Simulation summary

Compound; Case; Method; Remark; Result
amorphous HfO2 with 6.7 OH per 100 Å² of surface; inhibitor layer of pyridine (bound by pyridine → pyridine*), surface cell area 1.19 nm²; HSE06-D3(BJ)//r²SCAN+rVV10; "r2SCAN+rVV10 missed its lab check on layers' densities and losses; one more molecule would fit; one patch of a glass that a learned potential made; this layer may not form"; "reaction energy per molecule for raising the grafting density from 0.8 to 1.7 nm⁻² -0.88 eV; reaction energy per molecule for raising the grafting density from 1.7 to 2.5 nm⁻² -0.67 eV"
clean Cu(111); inhibitor layer of butylamine (bound by BuNH2 → C4H10N* + ½ H2), surface cell area 1.48 nm²; optB88-vdW//r²SCAN+rVV10; r2SCAN+rVV10 missed its lab check on layers' densities and losses; "reaction energy per molecule for raising the grafting density from 4 to 4.7 nm⁻² -0.15 eV; reaction energy per molecule for raising the grafting density from 4.7 to 5.4 nm⁻² -0.10 eV"
amorphous SiO2 with 4.1 OH per 100 Å² of surface; inhibitor layer of butylphosphonic acid (bound by BuPO3H2 + OH* → PC4H10O3* + H2O), surface cell area 1.45 nm²; HSE06-D3(BJ)//r²SCAN+rVV10; "r2SCAN+rVV10 missed its lab check on layers' densities and losses; one patch of a glass that a learned potential made; the reference surface relaxed to a lower form; the slab has a lower form"; "reaction energy per molecule for raising the grafting density from 0 to 0.7 nm⁻² -1.05 eV; reaction energy per molecule for raising the grafting density from 0.7 to 1.4 nm⁻² -0.67 eV; reaction energy per molecule for raising the grafting density from 1.4 to 2.1 nm⁻² -0.65 eV; reaction energy per molecule for raising the grafting density from 2.1 to 2.8 nm⁻² -1.03 eV; reaction energy per molecule for raising the grafting density from 2.8 to 3.4 nm⁻² -0.71 eV; reaction energy per molecule for raising the grafting density from 3.4 to 4.1 nm⁻² 0.30 eV"
amorphous Al2O3 with 7.2 OH per nm²; inhibitor layer of bis(dimethylamino)dimethylsilane (bound by SiMe2(NMe2)2 + H* → SiC4H12N* + C2H7N), 1.11 nm² cell; r²SCAN+rVV10; "this method missed its lab check on layers' densities and losses; one patch of a glass that a learned potential made; the full layer is bonded otherwise than a lone molecule; the slab has a lower form"; "reaction energy per molecule for raising the grafting density from 0.9 to 1.8 nm⁻² -1.26 eV; reaction energy per molecule for raising the grafting density from 1.8 to 2.7 nm⁻² -0.48 eV"
clean W(110); inhibitor layer of N,N-dimethylaniline (bound by PhNMe2 → C8H10N* + ½ H2), surface cell area 1.48 nm²; r²SCAN+rVV10; this method missed its lab check on layers' densities and losses; "reaction energy per molecule for raising the grafting density from 0 to 0.7 nm⁻² -3.49 eV; reaction energy per molecule for raising the grafting density from 0.7 to 1.3 nm⁻² -3.32 eV; reaction energy per molecule for raising the grafting density from 1.3 to 2 nm⁻² -2.62 eV"
clean Mo(110); inhibitor layer of methanesulfonic acid (bound by MeSO3H → CH3SO3* + ½ H2), surface cell area 1.54 nm²; r²SCAN+rVV10; this method missed its lab check on layers' densities and losses; "reaction energy per molecule for raising the grafting density from 0 to 0.7 nm⁻² -2.76 eV; reaction energy per molecule for raising the grafting density from 0.7 to 1.3 nm⁻² -2.75 eV; reaction energy per molecule for raising the grafting density from 1.3 to 2 nm⁻² -2.81 eV; reaction energy per molecule for raising the grafting density from 2 to 2.6 nm⁻² -2.66 eV; reaction energy per molecule for raising the grafting density from 2.6 to 3.3 nm⁻² -2.75 eV; reaction energy per molecule for raising the grafting density from 3.3 to 3.9 nm⁻² -2.81 eV"